Calculated properties

Compound; Symmetry; System; Functional; Remark; Result
oxygen vacancy (V_O) in amorphous indium gallium zinc oxide with In:Ga:Zn = 1:1:2; -; avg. over sites; r2SCAN; "a learned potential made the glass; not checked against measurements; the RPA puts such levels lower in energy; some of its traps are shallow in r2SCAN, and may ionise in a larger cell"; "(2+/0) level's depth below the conduction band minimum -0.16 eV; E_C − ε(+2/0) after any downhill hop in each charge state -0.24 eV; ε(+2/0) referenced downward from E_CBM, both charge states constrained to one site -0.09 eV"
amorphous SiO2 surface bearing 4.1 OH groups per nm²; -; "reaction O-H* + Ru(C6H6)(chd) → O-Ru(C6H6)(chd·H)* (Ru(C6H6)(chd) = (benzene)(1,3-cyclohexadiene)ruthenium) at a full inhibitor layer of (dimethylamino)trimethylsilane (bound by SiMe3(NMe2) + H* → SiC3H9* + C2H7N; 2.8 per nm²), less one molecule per cell,, surface cell area 1.45 nm²"; r2SCAN+rVV10; "not checked against measurements; an unconfirmed saddle; one patch of a glass that a learned potential made; the slab has a lower form"; "TS energy relative to separated reactants 0.72 eV; energy barrier with respect to the adsorbed state 1.43 eV; shift of the transition-state energy by the inhibitor, inhibited less uninhibited surface, each at its best site 1.05 eV"
baddeleyite-type HfO2; -; (V_Hf + V_O) complex, charge -3, spin 1/2, on the O site with 3 Hf at a mean 2.08 Å, about C1 symmetry, nucleus: Hf with 7 O at 2.05 to 2.25 Å, 3.37 Å from the atom with the most spin; PBEsol on HSE06 geometries; -; N↑ − N↓ in the atom's Voronoi cell 0.011 electrons
gaseous Ta2(NEt2)4Cl6; -; from the crystal with space group P-1, 2 formula units per primitive cell; rev-vdW-DF2; -; "permanent electric dipole moment (μ) 0.00 D; d_avg(Ta–Cl) 2.487 Å; d_avg(Ta–N) 1.969 Å"
transition state for conversion of Ga(C2H5)3 and HI into Ga(C2H5)2I and C2H6 by homogeneous vapor-phase protonolysis; -; singlet-state reaction; ωB97X-D3(BJ); -; "absolute value of the imaginary frequency 590 cm-1; Hirshfeld partial charge summed over the first reactant's atoms 0.00 e"
4H-SiC; -; Ir_i, N↑ − N↓ equivalent to 1 μB at q = +2 and 0 μB at q = +1, higher-lying local minimum at q = +2; DD-r2SCAN; "one charge is never the lowest (negative U); such barriers missed their lab check, and real ones can be far lower"; Marcus barrier height for hole trapping at the defect with charge +1 0.00 eV
O adlayer on the mixed Hf/N-terminated HfN(100) surface; -; supercell area of 1.03 nm²; r2SCAN+rVV10//rev-vdW-DF2; "not checked against measurements; the program warned about an electronic state"; mean energy of formation per adsorbate from O2(g) at 1.0 per nm² -3.90 eV
Al vacancy on Al-terminated θ-CuAl2(211); -; unreconstructed, termination with the lowest surface energy; RPBE + transition-state theory with r2SCAN vibrations; "the same calculation in r2SCAN missed its lab check on pure metals' adatoms; this ideal face wouldn't be stable in equilibrium"; "log10 of the defect diffusion coefficient in cm²/s at 300 °C perpendicular to [-111] -6.0; log10 of the surface mass-transport diffusivity δD (cm³/s) at 100 °C across [-111], stoichiometric crystal -21.1; log10 of the surface mass-transport diffusivity δD (cm³/s) at 300 °C across [-111], stoichiometric crystal -17.0; log10 of the surface mass-transport diffusivity δD (cm³/s) at 400 °C across [-111], stoichiometric crystal -15.9"
LaF3(0001); -; ligand transfer F* + SiCl(CH3)3 → Cl* + SiF(CH3)3, which hands Cl to a top La atom (originally bonded to 9 F), 1.33 nm² supercell; ωB97M-V//r2SCAN+rVV10; not checked against measurements; "adsorption energy before reaction (negative if bound) -0.65 eV; ΔE (separated reactants → separated products) -0.60 eV; reaction energy before product desorption, relative to the separated reactants -0.31 eV"
ZnInGaO4 (zinc indium gallium oxide); R3m; Ge_Ga, ordered structure, +1 charge state, defect concentration 1×10²⁰ cm⁻³, electron-phonon scattering neglected; r2SCAN + T-matrix and Boltzmann transport; "this method missed its lab check on dopants that give free carriers; the real, disordered material conducts heat much less well"; "average phonon-defect scattering rate at 0.5 THz due to the mass difference only 9.9e-06 ns⁻¹; average phonon-defect scattering rate at 1 THz due to the mass difference only 0.00016 ns⁻¹; average phonon-defect scattering rate at 1.5 THz due to the mass difference only 0.00084 ns⁻¹; average phonon-defect scattering rate at 2 THz due to the mass difference only 0.0026 ns⁻¹; average phonon-defect scattering rate at 3 THz due to the mass difference only 0.0052 ns⁻¹; average phonon-defect scattering rate at 4 THz due to the mass difference only 0.037 ns⁻¹"
amorphous In-Ga-Zn oxide (In:Ga:Zn = 3:1:1); -; "In atom (bonded to 6 O; 3.88 Å from the defect) at an O vacancy holding one H (charge +1; as H on metal; the missing O was bonded to 1 In and 3 Zn; nearest metals Zn at 2.0 Å, Zn at 2.1 Å, Zn at 2.4 Å, In at 2.5 Å and In at 3.0 Å)"; HSE06 on r2SCAN geometries; "such values missed their lab check, which had only other elements; a learned potential made the glass; the sign means little, as η is near 1"; ¹¹⁵In C_Q -191 MHz
Ga vacancy near the interface of Al2O3 on GaN(0001); -; in GaN, 4.2 Å from interface 2 (GaN (000-1), N face, against Al2O3), 4 N neighbours; HSE06; "one site in one model; the defect moves or rebonds away from this site; this method missed its lab check"; one third of the trace of the 14N hyperfine tensor A, atom with the most spin, charge state +2 52.9 MHz